Simulation summary

Formula	Case	Method	Remark	ω_harm [cm^-1]	Harmonic wavenumber with deuterium substituted for hydrogen [cm^-1]
hydroxylated α-cristobalite SiO2(101) (single silanols, 4.9 OH/nm²)	band of the symmetric Hf-N stretch of N bonded to two C and Hf (mixed with the rock of CH3 bonded to N; symmetric N-C stretch of CH3 bonded to N; one mode per cell) at the reacting site after the step Mg-O-H* + Hf(NMe2)4 → Mg-O-Hf(NMe2)3* + HNMe2 (earlier: MgCp2 binds at O-H and loses Cp as CpH, then H2O replaces the grafted group's Cp with OH, releasing CpH), A_cell = 1.6 nm²	r2SCAN+rVV10	such values missed their lab check in r2SCAN+rVV10; the product may have lower forms	534	473